DFT results

With DFT-r2SCAN, we obtain for LiTa(BO3)2 (space group R-3, rhombohedral) a volume per atom of 10 Å^3/atom. Calculations on Gd16MnSi7O40 (space group P1, triclinic) with DFT-HSE06 yield a calculated band gap in the presence of spin-orbit coupling of 2.90 eV. Calculations on Zr3Au2C2 (space group R-3m, rhombohedral) with DFT-r2SCAN yield a magnetization M of 0.0 μB per atom. With DFT-r2SCAN, we obtain for the (21-31) surface plane of Lu5Si3C (space group P6_3/mcm, hexagonal) (remark: perhaps lowered by a distortion) a surface energy of 1.4 J/m². With DFT-r2SCAN, we obtain for NiIr4 (space group I4/m) a magnetization M of 0.2 μB per atom. Calculations on CdSc2Ga4TiO12 (space group P-1, triclinic) with DFT-r2SCAN yield a ΔEf of -2.6 eV/atom. Calculations on Ti17Ir18Sn (space group P4/mmm) with DFT-PBEsol yield a magnetization M of 0.0 μB per atom. Calculations on AuGa15As15I (space group Cm, monoclinic) with r2SCANh yield a calculated electronic band gap of 0.6 eV. Calculations on the (116) surface of Ta3NbRe4 (space group I4/mmm) with DFT-r2SCAN yield a surface energy of 3.6 J/m². With r2SCAN+rVV10, we obtain for Th2CAs (space group R-3m, rhombohedral) a modulus of elasticity in shear of 69 GPa and a tensile modulus of 175 GPa. Calculations on PbGeS4 (space group P2_1/c, monoclinic) with HSE06 with spin-orbit coupling yield a calculated electronic band gap of 2.5 eV. Calculations on the (001) surface plane of Cu2GaO4 (space group I4_1/amd, tetragonal) with DFT-r2SCAN yield a work function Φ of 6.3 eV. With the study of doping limits (r2SCAN+rVV10, against HSE06's band edges), we obtain for zirconium(IV) selenide (space group P-3m1, trigonal) an E_CBM − E_pin for n-type doping of -1.07 eV. With r2SCAN+rVV10, we obtain for RbCu2I3 (space group Pnma, orthorhombic) a modulus of elasticity in shear of 8 GPa and a tensile modulus of 22 GPa. With DFT-HSE06, we obtain for CuNbMo2S6 (space group Pnma) a calculated electronic band gap of 1.0 eV. With DFT-HSE06, we obtain for CsCu2TaTe2S2 (space group Ama2, orthorhombic) a calculated minimum direct band gap of 2.29 eV. Calculations on the (20-1) surface plane of La2BC (space group C2/m, monoclinic) with DFT-r2SCAN yield a surface energy of 0.5 J/m². Calculations on Sc3SbTe3 (space group I4_132, cubic) with r2SCAN+rVV10 yield a magnetization M of 0.0 μB per atom. With DFT-r2SCAN, we obtain for Tl4ZrO4 (space group P-1) a ΔEf of -1.6 eV/atom. With DFT-r2SCAN, we obtain for Ni6IrAl6Si2 (space group R-3m) a crystal density of 6.82 g/cm^3, a decomposition energy (negative if stable) of 40 meV per atom, a cohesive energy per atom of 5.03 eV/atom and a DOS at the Fermi level of 0.35 per eV per atom. Calculations on the (150) surface of Be2GaGeSiN5 (space group C222) with DFT-r2SCAN (remark: may be polar) yield a surface energy of 2.4 J/m². With r2SCAN+rVV10, we obtain for Na11CuSi12O12N12 (space group P1, triclinic) a modulus of elasticity in shear of 67 GPa and a tensile modulus of 167 GPa. Calculations on phosphorus incorporated on the sulfur sublattice (PS) in Ag2CdGeS4 (space group Pna2_1, orthorhombic) with r2SCAN, against HSE06's band edges yield a depth of the donor charge transition level from the CBM of 1.74 eV, an ionisation energy of the defect's deepest level with respect to the closer band edge of 0.97 eV, an acceptor level position above Ev of 1.04 eV and an acceptor-related emission peak energy of 0.88 eV. Calculations on the (11-20) surface plane of ordered Ta0.8Nb0.2Re (space group R-3m, rhombohedral) with DFT-r2SCAN yield a surface energy of 3.4 J/m².